Crystal & System & Theory & Remark & Result \\
\hline
indium zinc oxide (amorphous, 1 In per 5 Zn) & O atom (bonded to 3 In and 1 Zn; 3.60 Å from the defect) at an O vacancy holding one H (charge -1; as H on metal; the missing O was bonded to 1 In and 3 Zn; nearest metals Zn at 1.6 Å, Zn at 1.9 Å, In at 2.1 Å, Zn at 2.5 Å and Zn at 3.1 Å) & HSE06 on r²SCAN geometries & such values missed their lab check; a learned potential made the glass; it may ionize in a larger cell; metals trap two of the electrons, and in HSE06 such forms are almost never as stable as charge +1 & C_Q (e²qQ/h) of ¹⁷O 3.05 MHz \\
indium gallium oxide (amorphous, 1 In per 2 Ga) & O atom (bonded to 3 Ga at 1.85 to 1.95 Å), defect-free, quenched sample 3 & r2SCAN & such values missed their lab check; a learned potential made the glass & C_Q (e²qQ/h) of ¹⁷O 6.00 MHz; quadrupolar asymmetry 0.22 \\
indium gallium oxide (amorphous, 1 In per 1 Ga) & O atom (bonded to 2 In and 1 Ga at 1.92 to 2.15 Å), defect-free, quenched sample 6 & r2SCAN & such values missed their lab check; a learned potential made the glass & C_Q (e²qQ/h) of ¹⁷O 3.86 MHz; quadrupolar asymmetry 0.34 \\
amorphous In-Ga oxide (In:Ga = 1:5) & O atom (bonded to 3 Ga at 1.84 to 1.91 Å), defect-free, quenched sample 5 & r2SCAN & such values missed their lab check; a learned potential made the glass & C_Q (e²qQ/h) of ¹⁷O 3.60 MHz; quadrupolar asymmetry 0.66 \\
indium zinc oxide (amorphous, 5 In per 1 Zn) & O atom (bonded to 4 In; 3.35 Å from the defect) at an O vacancy (charge 0; the missing O was bonded to 3 In; nearest metals In at 1.8 Å, In at 1.9 Å, In at 2.4 Å, Zn at 3.0 Å and In at 3.8 Å) & HSE06 on r²SCAN geometries & such values missed their lab check; a learned potential made the glass; the sign means little, as η is near 1 & C_Q (e²qQ/h) of ¹⁷O -2.85 MHz \\
amorphous Ga-Zn oxide (Ga:Zn = 1:5) & O atom (bonded to 1 Ga and 2 Zn; 1.59 Å from the defect) at interstitial H (charge -1; as a hydroxyl; nearest metals Zn at 2.4 Å, Ga at 2.4 Å, Zn at 2.5 Å, Zn at 2.7 Å and Zn at 2.7 Å) & HSE06 on r²SCAN geometries & such values missed their lab check; a learned potential made the glass; metals trap two of the electrons, and in HSE06 such forms are almost never as stable as charge +1; includes a lasting rearrangement of the glass & C_Q (e²qQ/h) of ¹⁷O 4.08 MHz \\
indium gallium oxide (amorphous, 3 In per 1 Ga) & O atom (bonded to 3 In and 1 Ga; 2.39 Å from the defect) at an O vacancy (charge +2; the missing O was bonded to 2 In and 2 Ga; nearest metals Ga at 2.2 Å, Ga at 2.3 Å, In at 2.3 Å, In at 2.4 Å and Ga at 3.6 Å) & HSE06 on r²SCAN geometries & such values missed their lab check; a learned potential made the glass & C_Q (e²qQ/h) of ¹⁷O 4.15 MHz \\
indium zinc oxide (amorphous, 1 In per 3 Zn) & O atom (bonded to 3 Zn at 1.90 to 1.96 Å), defect-free, quenched sample 6 & r2SCAN & such values missed their lab check; a learned potential made the glass & C_Q (e²qQ/h) of ¹⁷O -1.91 MHz; quadrupolar asymmetry 0.69 \\
indium zinc oxide (amorphous, 2 In per 1 Zn) & O atom (bonded to 1 In and 2 Zn at 1.90 to 2.13 Å), defect-free, quenched sample 3 & HSE06 on r²SCAN geometries & such values missed their lab check; a learned potential made the glass & C_Q (e²qQ/h) of ¹⁷O 4.47 MHz \\
amorphous In-Ga-Zn-O (In:Ga:Zn = 2:1:3) & O atom (bonded to 1 In, 1 Ga and 2 Zn; 2.85 Å from the defect) at an O vacancy holding one H (charge +1; as H on metal; the missing O was bonded to 2 In and 1 Ga; nearest metals In at 2.1 Å, In at 2.3 Å, Ga at 2.7 Å, Zn at 3.0 Å and Ga at 3.2 Å) & HSE06 on r²SCAN geometries & such values missed their lab check; a learned potential made the glass; includes a lasting rearrangement of the glass; the sign means little, as η is near 1 & C_Q (e²qQ/h) of ¹⁷O -2.16 MHz \\
amorphous In-Ga-Zn-O (In:Ga:Zn = 1:4:1) & O atom (bonded to 2 In and 2 Ga; 3.51 Å from the defect) at an O vacancy (charge 0; the missing O was bonded to 1 In, 1 Ga and 2 Zn; nearest metals Zn at 1.7 Å, In at 1.7 Å, Zn at 1.8 Å, Ga at 2.4 Å and Ga at 3.6 Å) & HSE06 on r²SCAN geometries & such values missed their lab check; a learned potential made the glass & C_Q (e²qQ/h) of ¹⁷O -3.07 MHz \\
amorphous In-Ga-Zn-O (In:Ga:Zn = 4:1:1) & O atom (bonded to 3 In and 1 Ga; 3.12 Å from the defect) at an O vacancy (charge +2; the missing O was bonded to 3 In; nearest metals In at 2.3 Å, In at 2.5 Å, In at 2.8 Å, In at 3.0 Å and In at 3.1 Å) & LAK on r²SCAN geometries & such values missed their lab check; a learned potential made the glass & C_Q (e²qQ/h) of ¹⁷O -2.03 MHz \\
amorphous In-Ga-Zn-O (In:Ga:Zn = 2:1:2) & O atom (bonded to 2 In and 2 Zn at 2.02 to 2.56 Å), defect-free, quenched sample 6 & r2SCAN & such values missed their lab check; a learned potential made the glass & C_Q (e²qQ/h) of ¹⁷O 4.01 MHz; quadrupolar asymmetry 0.81 \\
indium zinc oxide (amorphous, 1 In per 2 Zn) & O atom (bonded to 1 In and 3 Zn at 1.94 to 2.35 Å), defect-free, quenched sample 5 & r2SCAN & such values missed their lab check; a learned potential made the glass & C_Q (e²qQ/h) of ¹⁷O -3.18 MHz; quadrupolar asymmetry 0.41 \\
amorphous In-Ga-Zn-O (In:Ga:Zn = 1:3:2) & O atom (bonded to 2 Ga and 1 Zn; 2.87 Å from the defect) at an O vacancy holding one H (charge -1; as H on metal; the missing O was bonded to 2 Ga and 2 Zn; nearest metals Ga at 1.8 Å, Zn at 2.2 Å, Ga at 2.4 Å, Zn at 3.3 Å and Ga at 3.6 Å) & LAK on r²SCAN geometries & such values missed their lab check; a learned potential made the glass; metals trap two of the electrons, and in HSE06 such forms are almost never as stable as charge +1 & C_Q (e²qQ/h) of ¹⁷O 4.43 MHz \\
amorphous In-Ga-Zn-O (In:Ga:Zn = 1:2:1) & O atom (bonded to 3 In; 3.08 Å from the defect) at an O vacancy (charge 0; the missing O was bonded to 2 In, 1 Ga and 1 Zn; nearest metals Zn at 1.7 Å, In at 2.1 Å, In at 2.1 Å, Ga at 2.5 Å and In at 3.3 Å) & LAK on r²SCAN geometries & such values missed their lab check; a learned potential made the glass & C_Q (e²qQ/h) of ¹⁷O 4.84 MHz \\
am-Ga$_2$O$_3$ & O atom (bonded to 3 Ga; 2.96 Å from the defect) at an O vacancy (charge 0; the missing O was bonded to 3 Ga; nearest metals Ga at 1.4 Å, Ga at 1.8 Å, Ga at 2.2 Å, Ga at 2.8 Å and Ga at 3.0 Å) & HSE06 on r²SCAN geometries & such values missed their lab check; a learned potential made the glass & C_Q (e²qQ/h) of ¹⁷O 5.58 MHz \\
amorphous In-Ga-Zn oxide (In:Ga:Zn = 3:1:1) & O atom (bonded to 1 In, 1 Ga and 2 Zn; to 1 In, 1 Ga and 1 Zn without the defect; 2.37 Å from the defect) at an O vacancy holding one H (charge +1; as H on metal; the missing O was bonded to 2 In, 1 Ga and 1 Zn; nearest metals Ga at 1.8 Å, Zn at 2.3 Å, In at 2.6 Å, In at 2.9 Å and In at 3.1 Å) & LAK on r²SCAN geometries & such values missed their lab check; a learned potential made the glass & C_Q (e²qQ/h) of ¹⁷O 3.13 MHz \\
amorphous In-Ga-Zn-O (In:Ga:Zn = 1:1:2) & O atom (bonded to 2 Ga and 2 Zn; to 1 In, 1 Ga and 2 Zn without the defect; 2.94 Å from the defect) at interstitial H (charge -1; as a hydroxyl; nearest metals Zn at 2.4 Å, In at 2.6 Å, In at 2.7 Å, Ga at 2.9 Å and Zn at 2.9 Å) & r2SCAN & such values missed their lab check; a learned potential made the glass; it may ionize in a larger cell; metals trap two of the electrons, and in HSE06 such forms are almost never as stable as charge +1; includes a lasting rearrangement of the glass & C_Q (e²qQ/h) of ¹⁷O 2.47 MHz; quadrupolar asymmetry 0.85 \\
indium zinc oxide (amorphous, 1 In per 1 Zn) & O atom (bonded to 3 In and 1 Zn at 1.92 to 2.28 Å), defect-free, quenched sample 7 & r2SCAN & such values missed their lab check; a learned potential made the glass & C_Q (e²qQ/h) of ¹⁷O 1.21 MHz; quadrupolar asymmetry 0.85 \\
gallium zinc oxide (amorphous, 2 Ga per 1 Zn) & O atom (bonded to 2 Ga and 1 Zn; 3.16 Å from the defect) at interstitial H (charge -1; as a hydroxyl; nearest metals Ga at 2.5 Å, Zn at 2.5 Å, Zn at 2.5 Å, Ga at 3.0 Å and Ga at 3.0 Å) & LAK on r²SCAN geometries & such values missed their lab check; a learned potential made the glass; metals trap two of the electrons; includes a lasting rearrangement of the glass & C_Q (e²qQ/h) of ¹⁷O 5.75 MHz \\
amorphous In-Ga-Zn-O (In:Ga:Zn = 4:2:3) & O atom (bonded to 3 In; 2.90 Å from the defect) at an O vacancy with one H 2.8 Å away (charge -1; as H on metal; the missing O was bonded to 3 In; the metals nearest to the vacant site are In at 1.9 Å, In at 2.0 Å, In at 2.5 Å, In at 3.1 Å and In at 3.2 Å) & HSE06 on r²SCAN geometries & such values missed their lab check; a learned potential made the glass; metals trap two of the electrons, and in HSE06 such forms are almost never as stable as charge +1 & C_Q (e²qQ/h) of ¹⁷O 5.53 MHz \\
amorphous In-Ga-Zn-O (In:Ga:Zn = 3:2:1) & O atom (neighbours Ga at 1.93 Å (which has 4 O), Zn at 1.97 Å (4 O), Ga at 2.00 Å (4 O), In at 2.21 Å (5 O); 2.47 Å from the defect) at an O vacancy (charge +2; the missing O was bonded to 2 In, 1 Ga and 1 Zn; nearest metals Ga at 2.0 Å, In at 2.1 Å, Zn at 2.2 Å, In at 2.2 Å and In at 3.4 Å) & LAK on r²SCAN geometries & such values missed their lab check; a learned potential made the glass & C_Q (e²qQ/h) of ¹⁷O 1.76 MHz; quadrupolar asymmetry 0.74 \\
am-In$_2$O$_3$ & O atom (bonded to 4 In; 3.82 Å from the defect) at interstitial H (charge -1; as a hydroxyl; nearest metals In at 2.6 Å, In at 2.7 Å, In at 2.7 Å, In at 2.9 Å and In at 2.9 Å) & r2SCAN & such values missed their lab check; a learned potential made the glass; metals trap two of the electrons, and in HSE06 such forms are almost never as stable as charge +1; includes a lasting rearrangement of the glass & C_Q (e²qQ/h) of ¹⁷O -1.32 MHz; quadrupolar asymmetry 0.79 \\